We ran PET-MAD-S 1.6 (machine-learned potential) on Si2GeC [P-4m2] (remark: doubtful: the cell and its end members may not have kept one structure) and found that its ΔH_mix relative to SiGe (F-43m) and SiC (F-43m) is 436.5 meV/atom.